Calculated properties

We ran DFT-r2SCAN on a 2D slab of C (remark: doubtful) and found that its workfunction is 4.3 eV.

When a sheet of HfSTe (two layers, parallel, Te over Hf) is calculated with DFT (LDA) (remark: doubtful), the workfunction is 5.0 eV.

We ran optB88-vdW on a 2D slab of Se$_{2}$Ti (parallel bilayer, Se-on-Ti stacking) and found that its workfunction is 5.6 eV.

When a sheet of TaS2 (two layers, turned 180°, S over S) is calculated with DFT (LDA), the workfunction is 6.1 eV.

When a 2D slab of NbSe$_{2}$ is calculated with DFT-PBE, the workfunction is 5.5 eV.

We ran DFT-PBE on a 2D slab of NbOS (2L, θ = 180°, O atop S) (remark: doubtful) and found that its workfunction is 6.0 eV.

When a 2D slab of GeSSe (parallel bilayer, S-on-Se stacking) is calculated with PBE+D3(BJ) (remark: doubtful), the workfunction is 5.5 eV.